First-principles data

Calculations on the (110) surface of Zr4CN3 (P4/mmm) (11.5 Å film) with DFT-HSE06 (remark: doubtful: it includes the strain energy of another functional's geometry) yield a specific surface energy of 1.62 J m⁻².